V_O near the a-Y₂O₃/a-SiO₂ interface, 4.3 Å deep in the a-SiO₂ layer measured from interface 1, bonded to 2 Si; HISS (remark: one site in one model; a metastable level in HSE06; not converged with the cell's size; the same calculation in HSE06 missed its lab check); defect level (+2/+1) above E_V of a-Y₂O₃: 3.21 eV